Q: What does HSE06 hybrid DFT give for Lu11Y12HfO26(O2)11 in P1?
A: The calculated band gap is 3.30 eV.

Task: estimate the HSE06 hybrid DFT result for NaGe3SbTe5 in R3m.
Answer: calculated band gap 1.11 eV

Task: estimate the r2SCAN meta-GGA result for the (100) surface of ZnMn2Te4 in #227.
Answer: adsorption energy of H by r2SCAN 0.19 eV

Q: What does r2SCAN+U give for W17O47 in #10 (remark: the magnetic order is undecided)?
A: The magnetic moment is 0.03 μB per atom.

Q: What does r2SCAN meta-GGA give for the (112) surface of UPtZn in #62?
A: The work function is 3.53 eV.

Q: What does r2SCAN meta-GGA give for Bi2O2(SO4) in #15?
A: The formation energy is -1.48 eV per atom.

Q: What does a search for surface states (r2SCAN) give for Sm2HgO4 in #12 (remark: may differ on a face or cut of like energy; 4f levels left out)?
A: The calculated semilocal surface band gap is 2.68 eV.

Task: estimate the r2SCANh result for BiIn7Si8O28 in #5.
Answer: volume 12.1 Å³ per atom